Cu2Zn0.5Fe0.5SnS4 (I-42m), random alloy by r2SCAN => E_mix -0.4 meV per atom, interaction parameter Ω -0.014 eV per shared site, net spin magnetic moment per atom 0.00 μB per atom, crystallographic density Dx 4.57 g cm⁻³, relative volume of mixing ΔV_mix/V_Vegard -0.1 %